DFT results

[PBE0-D3(BJ)//ωB97X-D3(BJ)] gaseous InEtCl, name: chloro(ethyl)indium (remark: not checked against measurements): VIE = 7.72 eV, IP_ad = 6.83 eV, EA_vert = 1.52 eV, electron affinity E(optimized neutral) − E(optimized anion) = 1.92 eV, first VDE of the corresponding monoanion = 2.13 eV
[B2GP-PLYP-D3(BJ)//ωB97X-D3(BJ)] gaseous (SiMeCl2)2, name: 1,1,2,2-tetrachloro-1,2-dimethyldisilane: VIE = 9.77 eV, IP_ad = 9.03 eV, electron affinity E(optimized neutral) − E(optimized anion) = 0.49 eV
[r2SCAN-D4//ωB97X-D3(BJ)] gaseous Al(OAc)3, name: tris(acetato)aluminium (remark: not checked against measurements): VIE = 9.98 eV, adiabatic ionization potential with rearrangement of the cation = 9.36 eV
[ωB97M-V//ωB97X-D3(BJ)] gaseous BF(OH), name: fluoro(hydroxo)boron (remark: not checked against measurements): VIE = 9.20 eV, IP_ad = 7.48 eV, EA_vert = 0.54 eV, electron affinity E(optimized neutral) − E(optimized anion) = 0.86 eV, first VDE of the corresponding monoanion = 1.22 eV
[ωB97M-V//ωB97X-D3(BJ)] gaseous ScCl2, name: scandium dichloride (remark: not checked against measurements): VIE = 7.77 eV, IP_ad = 7.17 eV, electron affinity E(optimized neutral) − E(optimized anion) = 1.57 eV
[CCSD(T)//ωB97X-D3(BJ)] gaseous CoO, name: cobalt monoxide (remark: not checked against measurements): VIE = 8.69 eV, IP_ad = 8.69 eV, EA_vert = 1.52 eV
[B2GP-PLYP-D3(BJ)//ωB97X-D3(BJ)] gaseous ZrCpCl2, name: dichloro(cyclopentadienyl)zirconium (remark: not checked against measurements): VIE = 6.91 eV, IP_ad = 6.85 eV, EA_vert = 0.67 eV
[PBE0-D3(BJ)//ωB97X-D3(BJ)] gaseous Ta(NtBu)F2, name: (tert-butylimido)difluorotantalum (remark: not checked against measurements): VIE = 8.38 eV, IP_ad = 7.82 eV, EA_vert = 1.27 eV, electron affinity E(optimized neutral) − E(optimized anion) = 1.30 eV, first VDE of the corresponding monoanion = 1.38 eV